Computed values

1. Ca2Ir2Sn2B [#12]: r²SCAN wavelength (dip in reflectance) 530 nm, reflectance (dip in reflectance) 40 %